{"formula": "eta-carbide-type Ti4Ir2O(110) surface", "case": "Ti3Ir2O-terminated, with Ti2Ir beneath", "xc": "r2SCAN meta-GGA", "WF [eV]": 3.85}